Computed values

hexagonal K$_2$Be$_2$PAs (P$\bar{6}$m2) | PET-OMat-S (machine-learned potential) | bulk modulus B 41 GPa
triclinic Ca$_3$At$_2$I$_4$ (P$\bar{1}$) | LDA | bulk modulus B 16 GPa